Calculated properties

Calculations on MnFe4Pt3Ni4 (Pmmm) with DFT (PBEsol) yield a lowest zone-centre optic mode frequency (negative when imaginary) of 81.20 1/cm.
With PET-OMAD-S (machine-learned potential), we obtain for KBaMo₆S₆ (#174) a lowest zone-centre optic mode frequency (negative when imaginary) of 38.67 1/cm.
Calculations on In₅AgCu (#107) with r2SCAN meta-GGA yield a lowest zone-centre optic mode frequency (negative when imaginary) of -32.51 1/cm.
Calculations on Cs₃RhH₆ (#225) with PET-MAD-S 1.6 (machine-learned potential) yield a lowest zone-centre optic mode frequency (negative when imaginary) of 69.42 1/cm.
With DFT (PBEsol), we obtain for VSnO₄ (#31) a lowest zone-centre optic mode frequency (negative when imaginary) of 47.27 1/cm.
With rVV10, we obtain for C₄H₄I₂ZnN₂ (#74) a lowest zone-centre optic mode frequency (negative when imaginary) of 26.56 1/cm.
With PET-OMat-S (machine-learned potential), we obtain for Sc₂N₃ (#164) a lowest zone-centre optic mode frequency (negative when imaginary) of 71.41 1/cm.
Calculations on Sc₃Ni₂Cu (#164) with MACE-MPA-0 (machine-learned potential) yield a lowest zone-centre optic mode frequency (negative when imaginary) of 69.84 1/cm.
With AM05, we obtain for MgSn₂Bi₂ (#166) a lowest zone-centre optic mode frequency (negative when imaginary) of 52.18 1/cm.
With PET-MAD-S 1.6 (machine-learned potential), we obtain for Cs₃AsS₄ (#217) a lowest zone-centre optic mode frequency (negative when imaginary) of 32.26 1/cm.
Calculations on RbKZnS (#216) with r2SCAN meta-GGA yield a lowest zone-centre optic mode frequency (negative when imaginary) of 63.00 1/cm.
Calculations on Pb2MgSTeSe (Cm) with DFT (PBEsol) yield a lowest zone-centre optic mode frequency (negative when imaginary) of 31.55 1/cm.
With DFT (PBEsol), we obtain for ZrIr2Au (P4/mmm) a lowest zone-centre optic mode frequency (negative when imaginary) of 111.0 1/cm.
Calculations on HfCdMg2 (P4/mmm) with r2SCAN meta-GGA yield a lowest zone-centre optic mode frequency (negative when imaginary) of 106.3 1/cm.
With PET-OMAD-S (machine-learned potential), we obtain for Mg5Sn2 (C2/m) a lowest zone-centre optic mode frequency (negative when imaginary) of 64.74 1/cm.
With MACE-MPA-0 (machine-learned potential), we obtain for In₅Ga₂Sb₇ (#160) a lowest zone-centre optic mode frequency (negative when imaginary) of 19.89 1/cm.
With PET-MAD-S 1.6+D3(BJ) (machine-learned potential), we obtain for C5H5FBrN (P21/m) a lowest zone-centre optic mode frequency (negative when imaginary) of 34.50 1/cm.
With PET-OMat-S (machine-learned potential), we obtain for Hf3Cr2C2N3 (I4mm) a lowest zone-centre optic mode frequency (negative when imaginary) of 66.68 1/cm.
Calculations on C4H12F4O2Te2Sn2 (P-1) with SevenNet-0+D3(BJ) (machine-learned potential) yield a lowest zone-centre optic mode frequency (negative when imaginary) of 39.87 1/cm.
With DFT (PBEsol), we obtain for Ba₂AlSbO₆ (#225) (lattice fixed to that of Sr₂AlSbO₆) a lowest zone-centre optic mode frequency (negative when imaginary) of 151.6 1/cm, a one-third of the trace of the high-frequency dielectric tensor of 4.397, a polarization-averaged long-wavelength refractive index of 2.097 and an extraordinary minus ordinary refractive index of 0.000.
Calculations on Sc₄AsS₄ (#12) with DFT (PBEsol) yield a lowest zone-centre optic mode frequency (negative when imaginary) of 125.8 1/cm.
Calculations on Fe7Ir (I4/mmm) with SevenNet-0 (machine-learned potential) yield a lowest zone-centre optic mode frequency (negative when imaginary) of 59.37 1/cm.
Calculations on ordered Sc₃P₂Se₀.₅S₀.₅ (#5) with PET-MAD-S 1.6 (machine-learned potential) yield a lowest zone-centre optic mode frequency (negative when imaginary) of 123.4 1/cm.
Calculations on ordered BaCaZn₀.₅Cd₀.₅ (#38) with PET-OMat-S (machine-learned potential) yield a lowest zone-centre optic mode frequency (negative when imaginary) of 36.51 1/cm.